Computed values

crystal & space group & case & functional & remark & result \\
\hline
diamond cubic elemental silicon & - & Ar interstitial, uncharged defects, concentration 1×10^20 cm^-3 & r2SCAN + T-matrix and Boltzmann transport & this method missed its lab check & loss of lattice thermal conductivity (LTC) at room temperature 48 %; Δ(1/κ) at room temperature 5.5 m K/kW \\
lanthanum and tantalum co-doped tetragonal-phase ZrO$_{2}$ (P42/nmc), at 3.12% and 3.12% of cation sites, respectively & - & fully relaxed Zr$_{30}$LaTaO$_{64}$ supercell, one special quasi-random structure & DFT-LDA & the same calculation in r2SCAN+rVV10 missed its lab check & ε$_{r}$^S (static, mean) 43.5; lowest eigenvalue of the clamped static dielectric tensor 21.9; middle principal static relative permittivity at fixed strain 50.1; largest principal low-frequency dielectric constant, clamped (fixed strain) 58.6 \\
amorphous InGaZnO4 (cooled at 270 K/ps) & - & O atom (neighbours Ga at 1.89 Å (which has 5 O), Zn at 2.20 Å (4 O), In at 2.20 Å (6 O), In at 2.21 Å (5 O), Zn at 2.47 Å (4 O); 2.78 Å from the defect) at an O vacancy holding one H (charge +1; as H on metal; the missing O was bonded to 2 In and 2 Zn; nearest metals Zn at 1.7 Å, Zn at 2.0 Å, In at 2.1 Å, In at 3.0 Å and In at 3.5 Å) & HSE06 on r2SCAN geometries & such values missed their lab check; a learned potential made the glass & ¹⁷O quadrupole coupling constant (C_Q) -1.49 MHz; asymmetry η$_{Q}$ of the quadrupole coupling tensor 0.59 \\
diamond (carbon) & - & substitutional Nb dopant, lowest-energy structure taken separately for each charge & DD-r2SCAN & - & defect relaxation volume in charge state +1 at E$_{F}$ = E$_{VBM}$ 14.6 Å³; defect relaxation volume in charge state +1 at E$_{F}$ = E$_{CBM}$ 15.5 Å³; linear strain dependence of the formation energy under in-plane biaxial tension on (001), defect charge +1, Fermi level pinned at the valence band edge -762 meV/%; dE_f/dε for uniaxial stress ∥ [110] (ε > 0 in tension, q = +1, E$_{F}$ = E$_{VBM}$, min. over orientations) -495 meV/%; upper limit over orientations of the formation energy vs. tensile strain slope, uniaxial stress along [110], charge +1, Fermi energy at the valence band edge -260 meV/% \\
bare Ru(0001) surface & - & C atom (in C9H10O3Ru; bonded to 3 C, and to Ru of the surface) of reacted tricarbonyl(2,3-dimethylbutadiene)ruthenium (split into C8H10O2Ru (on Ru) and CO (on Ru)), 0.99 nm⁻² coverage & PBEsol ΔSCF on r2SCAN+rVV10 geometries & its lab check passed, but had no case like this; other products may be lower & C 1s BE (vs. E$_{F}$, one-point calibration to experiment) 284.53 eV \\
Be/Hf co-doped rocksalt AlN with 16.7% Be and 16.7% Hf on the cation sites & - & fully relaxed Al$_{32}$Be$_{8}$Hf$_{8}$N$_{48}$ supercell, one special quasi-random structure & r2SCAN meta-GGA & the same calculation in r2SCAN+rVV10 missed its lab check & relative energy with respect to the wurtzite phase 261.4 meV per formula unit \\
an isolated pair of neutral Cl atoms & - & lowest electronic state found, the interaction energy over the bare nuclei's repulsion & scalar-relativistic r2SCAN & not checked against measurements & screening function of the repulsive pair potential at 1.6 Å 0.000183; screening function of the repulsive pair potential at 1.8 Å -0.000895; screening function of the repulsive pair potential at 2 Å -0.00124 \\
AlMeCl2 adsorbed on bare NiSi(010), in the setting Pnma, whose b is the shortest axis & - & molecularly adsorbed at 0.89 per nm² & vdW-DF2 & not checked against measurements; the thin slab distorts; counts from the monomer, though the vapour can be largely dimers; the surface is metastable, as it has a lower form; at best metastable, as a reacted form is lower in r2SCAN+rVV10 & binding energy to the surface (negative if bound) -1.06 eV \\
CHOH(a) → CH(a) + OH(a), CoSi$_{2}$(110), Co/Si termination & - & - & harmonic transition-state theory on optB88-vdW//rev-vdW-DF2 & the same calculation in rev-vdW-DF2 missed its lab check on barriers & log10 of the forward rate constant in s⁻¹ at 200 °C 6.3; log10 of the forward rate constant in s⁻¹ at 300 °C 7.4; log10 of the forward rate constant in s⁻¹ at 400 °C 8.2; log10 of the site-normalized backward rate constant in s⁻¹ at unit coverages, 300 °C -4.2 \\
orthorhombic TiSi$_{2}$ (titanium disilicide) & Fddd, #70 & Pt interstitial & r2SCAN meta-GGA & not checked against measurements & E$_{sol}$(Pt) vs. bulk Pt 1.34 eV \\
Si$_{0.5}$Ge$_{0.5}$(100)(2×1) surface with one hydrogen atom bonded to each end of every dimer & - & O atom (in C4H12HfO4; bonded to C and Hf; O-C 1.40 Å, O-Hf 1.95 Å) of reacted Hf(OMe)4 (inserted into a surface Ge-Si bond), 0.82 nm⁻² coverage & r2SCAN+rVV10 & one random arrangement of the alloy; other products may be lower & z − z(top heavy atom of the adsorbate-free surface) 3.1 Å \\
gas-phase reaction cyclo[C(CH3)(SiH3)CHCHCHCH] → cyclo[C(CH2)CHCHCHCH] + SiH4 & - & - & CCSD(T)//PBE0-D3(BJ) & the same calculation in ωB97M-V missed its lab check on main-group barriers & activation enthalpy ΔH‡ at 298 K, one step 302.1 kJ/mol \\
amorphous SiO2 with 4.1 OH per nm² & - & reaction O-H* + Ru(cymene)(chd) → O-Ru(cymene)(chd·H)* (Ru(cymene)(chd) = (1,3-cyclohexadiene)(p-cymene)ruthenium), 1.45 nm² cell & optB88-vdW//r2SCAN+rVV10 & not checked against measurements; one patch of a glass that a learned potential made; the slab has a lower form & energy of the adsorbed products relative to the separated reactants -1.51 eV \\
CF$_{3}$CHO adsorbed on the Ir(111) surface & - & - & optB88-vdW//rev-vdW-DF2 & the same calculation in rev-vdW-DF2 missed its lab check on binding energies & harmonic-oscillator adsorption free energy at 10 Pa, 200 °C 0.28 eV; harmonic-oscillator adsorption free energy at 10 Pa, 300 °C 0.57 eV; harmonic-oscillator adsorption free energy at 10 Pa, 400 °C 0.85 eV \\
Ga$_{2}$O$_{3}$ in the amorphous phase & - & Ga atom (bonded to 4 O; to 5 O without the defect; 2.30 Å from the defect) at an O vacancy holding one H (charge +1; as H on metal; the missing O was bonded to 4 Ga; nearest metals Ga at 1.8 Å, Ga at 2.1 Å, Ga at 2.2 Å, Ga at 2.3 Å and Ga at 3.4 Å) & r2SCAN meta-GGA & such values missed their lab check; a learned potential made the glass & C_Q (e²qQ/h) of ⁷¹Ga -16.8 MHz; asymmetry η$_{Q}$ of the quadrupole coupling tensor 0.88 \\
third transition state in the aqueous cleavage of the Ge-Ge bond of Ge(GeH3)3-GeH3 (a cluster model of germanium) by water & - & 3 further explicit waters, in pure water, direct path with no adduct; at this point: H transfer & B3LYP-D4/C-PCM & - & interatomic distance r(Ge-Ge) for the bond to the departing group 4.283 Å; magnitude of the unstable-mode frequency 783 1/cm \\